First-principles data

When KFeF4 [No. 63] is calculated with DFT (r2SCAN), the theoretical Eg^dir is 2.44 eV.
We ran DFT (r2SCAN) on LiBaSi2BO7 [No. 5] and found that its cell volume per atom is 11.4 Å^3/atom.
We ran DFT (r2SCAN) on La2ZnAs4 [No. 119] and found that its cell volume per atom is 23.9 Å^3/atom.
We ran DFT-PBE on LiFe3As2 [P4mm] and found that its crystallographic density Dx is 6.57 g/cm^3, its energy relative to competing phases is 71 meV per atom, its cohesive energy of the solid is 3.95 eV per atom and its N(EF) is 0.48 per eV per atom.
We ran r²SCAN+rVV10 on hexagonal LiZnSb [P63mc] and found that its heat of formation is -0.44 eV per atom.
When La3BiS6 [No. 11] is calculated with r²SCAN+rVV10, the cell volume per atom is 24.6 Å^3/atom.
When cubic ZrO2 is calculated with DFT-PBE, the crystallographic density Dx is 6.11 g/cm^3, the energy relative to competing phases is 71 meV per atom and the cohesive energy of the solid is 7.50 eV per atom. Experiment gives it a density of 6.09 g/cm³ (cubic, theoretical (fully dense)). Experiment gives ZrO2 (phase not stated) a cohesive energy of 7.573 eV per atom (heats of formation).
We ran r²SCAN+U on SrThTi2O6 [No. 26] and found that its cell volume per atom is 12.6 Å^3/atom.
When Th2UO6 [No. 164] is calculated with r²SCAN+U, the crystallographic density Dx is 10.27 g/cm^3 and the energy relative to competing phases is 9 meV per atom.
We ran DFT (r2SCAN) on HfNiSi2 [P4/nmm] and found that its heat of formation is -0.62 eV per atom.
We ran DFT (r2SCAN) on EuCO3 [No. 167] and found that its total magnetic moment per atom is 1.40 μB per atom.
We ran DFT (r2SCAN) on K3NaH4 [No. 221] and found that its total magnetic moment per atom is 0.00 μB per atom.
When RbTbCdTe3 [Cmcm] is calculated with DFT (r2SCAN), the cell volume per atom is 36.6 Å^3/atom.
We ran DFT (r2SCAN) on GdAu [No. 63] and found that its largest atomic magnetic moment is 7.14 μ_B, its magnetic polarization J is 0.00 T, its absolute DOS spin polarization at EF is 0.0 % and its energy of the lowest non-ferromagnetic order relative to the ferromagnetic state is -19 meV per magnetic atom.
When Ba3Cr3N8 [No. 156] is calculated with DFT (r2SCAN), the crystallographic density Dx is 5.42 g/cm^3, the energy relative to competing phases is 239 meV per atom, the cohesive energy of the solid is 4.55 eV per atom and the N(EF) is 0.41 per eV per atom.
We ran DFT-PBE on Lu2O2Te [No. 139] and found that its total magnetic moment per atom is 0.00 μB per atom.
When LaPtAs [No. 194] is calculated with r²SCANh, the cell volume per atom is 22.4 Å^3/atom.
We ran DFT-PBE on Y2Os3Ir [No. 194] and found that its heat of formation is -0.44 eV per atom.
When MnB2O4 [No. 15] is calculated with r²SCAN+U+rVV10, the heat of formation is -2.50 eV per atom.
When BrF5 [No. 79] is calculated with diffusion Monte Carlo on cohesion (with LDA's fixed nodes), the diffusion Monte Carlo cohesive energy is 1.75 eV per atom.
When Cs2PtAs2 [No. 63] is calculated with HSE06 with spin-orbit coupling, the theoretical band gap Eg is 1.52 eV.
We ran DFT (r2SCAN) on UNiAs2 [No. 129] and found that its total magnetic moment per atom is 0.00 μB per atom.
When ScCo4Si2 [P42/mnm] (no spin) is calculated with DFT (r2SCAN), the theoretical band gap Eg is 0.00 eV.
When α-FeMoO4 [No. 12] is calculated with r²SCAN+U (remark: the magnetic order is undecided), the largest atomic magnetic moment is 3.45 μ_B and the magnetic polarization J is 0.60 T.